orthorhombic NbAu in Pmma, cell parameters taken from NbPt by DFT-PBEsol => near-Fermi-level density of states (DOS, window half-width ≈ 0.2 eV) 0.694 states/eV per atom